First-principles data

Q: What does HSE06 hybrid DFT give for the S–O complex (SC–OC) in 4H-CSi (No. 186) (4H polytype, charge +1, spin 1/2, on the hexagonal site of C and the hexagonal site of C, about C1 symmetry, nucleus: Si with 1 O at 1.77 Å and 3 C at 1.84 to 1.88 Å, 3.22 Å from the atom with the most spin) (remark: probably depends on the cell's size; sensitive to the k-mesh; rough, as it's sensitive to the k-mesh; the isotropic part lacks core polarization)?
A: The weakest principal silicon-29 hyperfine coupling is -52.7 MHz, the middle principal silicon-29 HFC value by magnitude is -53.0 MHz and the ²⁹Si principal hyperfine coupling constant of largest magnitude is -56.8 MHz.

Task: estimate the HSE06 hybrid DFT result for Ir on the Si site (IrSi) in zinc-blende Si0.5Ge0.5 (an ordered alloy, charge 0, spin 1/2, about C3v symmetry, nucleus: Si with 4 Ge at 2.40 Å, 7.93 Å from the atom with the most spin, mean of 3 alike) (remark: rough, as it's sensitive to the k-mesh; the isotropic part lacks core polarization).
Answer: weakest principal silicon-29 hyperfine coupling -3.68 MHz, middle principal silicon-29 HFC value by magnitude -3.88 MHz and ²⁹Si principal hyperfine coupling constant of largest magnitude -6.97 MHz

Q: What does HSE06 hybrid DFT give for the Li–N complex (Li_i–N_O) in alpha-quartz O2Si (charge -1, spin 1/2, about C1 symmetry, nucleus: Si with 4 O at 1.66 to 1.74 Å, with the most spin) (remark: this charge is never the stable one; the isotropic part lacks core polarization)?
A: The weakest principal silicon-29 hyperfine coupling is -927 MHz, the middle principal silicon-29 HFC value by magnitude is -935 MHz and the ²⁹Si principal hyperfine coupling constant of largest magnitude is -1045 MHz.

Q: What does HSE06 hybrid DFT give for the Sn–Se complex (SnSi–SeSi) in c-Si (charge +1, spin 1/2, about C3v symmetry, nucleus: Si with 4 Si at 2.35 to 2.36 Å, 5.81 Å from the atom with the most spin, mean of 3 alike) (remark: probably depends on the cell's size; the isotropic part lacks core polarization)?
A: The weakest principal silicon-29 hyperfine coupling is -13.6 MHz, the middle principal silicon-29 HFC value by magnitude is -13.6 MHz and the ²⁹Si principal hyperfine coupling constant of largest magnitude is -14.7 MHz.

Q: What does HSE06 hybrid DFT give for Re on Si's site in beta-Si3N4 (P63/m) (charge +1, spin 1, about Cs symmetry, nucleus: Si with 4 N at 1.71 to 1.75 Å, 3.15 Å from the atom with the most spin) (remark: the isotropic part lacks core polarization)?
A: The weakest principal silicon-29 hyperfine coupling is -8.45 MHz, the middle principal silicon-29 HFC value by magnitude is -8.58 MHz and the ²⁹Si principal hyperfine coupling constant of largest magnitude is -12.3 MHz.

Q: What does HSE06 hybrid DFT give for the La–La complex (LaHf–LaHf) in hafnon (HfO4Si) (charge -1, spin 1/2, about C2h symmetry, nucleus: Si with 4 O at 1.60 to 1.61 Å, 1.61 Å from the atom with the most spin, mean of 2 alike) (remark: the isotropic part lacks core polarization)?
A: The weakest principal silicon-29 hyperfine coupling is 14.0 MHz, the middle principal silicon-29 HFC value by magnitude is 15.1 MHz and the ²⁹Si principal hyperfine coupling constant of largest magnitude is 15.5 MHz.